Within r2SCAN+rVV10, MnTa2S5 [Cmcm] is found to have a Mn-site V_zz of -6.59 ×10²¹ V/m², an EFG asymmetry parameter η at the Mn site of 0.16, a magnitude of C_Q(Mn) of 52.6 MHz, a max. NQR freq. (Mn) of 15.7 MHz, a Ta-site V_zz of -8.29 ×10²¹ V/m² and an EFG asymmetry parameter η at the Ta site of 0.46. triclinic C2H7N4SBr [P-1, No. 2] was studied in HSE06, where its calculated bandgap equals 4.24 eV. monoclinic ZnIrCa3 [P21/c, No. 14] was studied in r2SCAN, where its plasma energy equals 2.68 eV, its root-mean-square Fermi velocity equals 3.22 ×10⁵ m/s, its resistivity–mean free path product (ρλ) equals 24.2 ×10⁻¹⁶ Ω m², its smallest intraband plasma frequency equals 2.18 eV, its maximum plasma energy ħω_p equals 3.30 eV and its resistivity × MFP along the best axis equals 16.3 ×10⁻¹⁶ Ω m². Within r2SCAN+rVV10, monoclinic PuYBa2S6 [P21/c, No. 14] is found to have a magnetic moment per atom of 0.00 Bohr magnetons per atom.